Computed values

Q: What does DFT-r2SCAN give for LiY₂O₂N (P3̄m1)?
A: The formation energy is -2.69 eV/atom.

Task: estimate the DFT-PBE result for Rb₄Au₇Sn₂ (R3̄m).
Answer: formation energy -0.36 eV/atom

Task: estimate the DFT-r2SCAN result for NaHSeO₄ (P2₁/c).
Answer: formation energy -1.15 eV/atom
Measurements on NaHSeO4 (phase not stated) find a formation enthalpy of -821.4 kJ/mol (298 K).

Task: estimate the DFT-r2SCAN result for Sr₂ZnO₂Cl₂ (I4/mmm).
Answer: formation energy -2.56 eV/atom

Q: What does DFT-r2SCAN give for YZr₂AlN (Cmcm)?
A: The formation energy is -0.98 eV/atom.

Task: estimate the r2SCAN+rVV10 result for LiY₂Ru (Fm3̄m).
Answer: formation energy -0.22 eV/atom

Q: What does DFT-r2SCAN give for TiIrSn (F4̄3m)?
A: The formation energy is -0.67 eV/atom.

Task: estimate the DFT-r2SCAN result for NaCuZnS₂ (P3m1).
Answer: formation energy -0.86 eV/atom

Task: estimate the DFT-r2SCAN result for Ba₂Sc₃Rh₉ (Immm).
Answer: formation energy -0.51 eV/atom

Q: What does DFT-PBE give for Na₂ThP₂ (P3̄m1)?
A: The formation energy is -0.88 eV/atom.

Q: What does DFT-PBEsol give for CdAl₂Se₂S₂ (C2)?
A: The formation energy is -0.87 eV/atom.

Q: What does r2SCAN+rVV10 give for Sr₂PCl (I4₁/amd)?
A: The formation energy is -1.99 eV/atom.

Task: estimate the DFT (LDA) result for CuInP₂S₆ (Cc).
Answer: formation energy -0.38 eV/atom

Task: estimate the rev-vdW-DF2 result for K₂HgCl₂F₂ (I4/mmm).
Answer: formation energy -1.92 eV/atom

Q: What does r2SCAN+rVV10 give for BPSe₂S₂ (P1)?
A: The formation energy is -0.24 eV/atom.

Task: estimate the DFT-r2SCAN result for TlTiSbO₆ (P312).
Answer: formation energy -1.91 eV/atom

Q: What does DFT-r2SCAN give for UCoGe3 (I4mm)?
A: The formation energy is -0.32 eV/atom.

Task: estimate the DFT-r2SCAN result for Na₃YSc₂O₆ (C2/m).
Answer: formation energy -3.08 eV/atom

Q: What does DFT-HSE06 give for Rb2PtI4Cl2 (I4/mmm)?
A: The formation energy is -1.03 eV/atom.

Task: estimate the DFT-PBE result for Cs₂Ni₃RhAs₄ (P4̄m2).
Answer: formation energy -0.42 eV/atom

Q: What does DFT-r2SCAN give for HeNb₁₀Ge₆ (P3̄1m) (treated as non-magnetic)?
A: The formation energy is -0.27 eV/atom.

Q: What does r2SCAN+rVV10 give for BaV2O6 (P-31m)?
A: The formation energy is -2.79 eV/atom.
In the lab, BaV2O6 (C222) shows a formation enthalpy of -2282 kJ/mol (298 K).

Q: What does DFT-r2SCAN give for LuCo2Si2 (I4/mmm)?
A: The formation energy is -0.75 eV/atom.

Task: estimate the DFT-r2SCAN result for KNb₂O₄ (Pmm2).
Answer: formation energy -2.59 eV/atom